V3CrFe10 [Amm2] by r2SCAN meta-GGA (remark: doubtful) -> formation energy from the elements -0.02 eV per atom
SrIr2SnSb [P4/nmm, No. 129] by MACE-MPA-0 (machine-learned potential) -> formation energy from the elements -0.50 eV per atom
Ni6TiSi2Ge2 [Amm2] by DFT-LDA (remark: doubtful: it includes the strain energy of another functional's geometry) -> formation energy from the elements -0.57 eV per atom
Li3CuAgO4 [Cm, No. 8] by AM05 -> formation energy from the elements -1.16 eV per atom
BiSbV2O8 [I-4, No. 82] by r2SCAN meta-GGA -> formation energy from the elements -2.04 eV per atom
Mg3Y3CuZn2 [P-62m, No. 189] by AM05 (remark: doubtful: it includes the strain energy of another functional's geometry) -> formation energy from the elements -0.22 eV per atom
MgYCu4 [F-43m, No. 216] by r2SCAN meta-GGA -> formation energy from the elements -0.23 eV per atom
CoNi3Pt4 [I4/mmm] by DFT (PBEsol) -> formation energy from the elements -0.08 eV per atom
Y3ZnGa2 [P-3m1] by DFT-LDA (remark: doubtful: it includes the strain energy of another functional's geometry) -> formation energy from the elements -0.57 eV per atom
Ti3Se [I-4] by DFT (PBEsol) -> formation energy from the elements -0.72 eV per atom
Ca3Zn3Cd [Imm2, No. 44] by PET-MAD-S 1.6 (machine-learned potential) -> formation energy from the elements -0.26 eV per atom
Sc2BiSe [R-3m, No. 166] by r2SCAN meta-GGA -> formation energy from the elements -1.31 eV per atom
Sc3GeTe2 [C2/c, No. 15] by HSE06 hybrid DFT (remark: doubtful: it includes the strain energy of another functional's geometry) -> formation energy from the elements -1.25 eV per atom
Ca2Ag4Sn3Ge [Amm2] by DFT (PBEsol) -> formation energy from the elements -0.33 eV per atom
Ag7Cu3 [P4mm, No. 99] by DFT (PBEsol) -> formation energy from the elements 0.05 eV per atom
HfZr4Se7Te3 [P3m1] by rVV10 -> formation energy from the elements -1.16 eV per atom
PbSbO2I [Cmcm] by MS0 -> formation energy from the elements -1.17 eV per atom
Hf4TaN4 [I4/m, No. 87] by PET-OMat-S (machine-learned potential) -> formation energy from the elements -1.54 eV per atom
CePtZn [Pnma, No. 62] by PET-OMat-S (machine-learned potential) -> formation energy from the elements -0.87 eV per atom
Ti3NSe [Cmcm] by HSE06 hybrid DFT (remark: doubtful: it includes the strain energy of another functional's geometry) -> formation energy from the elements -1.31 eV per atom
Cd8SeTe7 [R3m] by optB86b-vdW (remark: doubtful: it includes the strain energy of another functional's geometry) -> formation energy from the elements -0.39 eV per atom
Mg4CoRh3Si2 [Amm2, No. 38] by r2SCAN meta-GGA -> formation energy from the elements -0.54 eV per atom
Mg6Y6Rh2Ag2ZnAu [P-6, No. 174] by r2SCAN meta-GGA -> formation energy from the elements -0.51 eV per atom
Rb2CdZn2S4 [C2/m, No. 12] by DFT (PBEsol) -> formation energy from the elements -0.93 eV per atom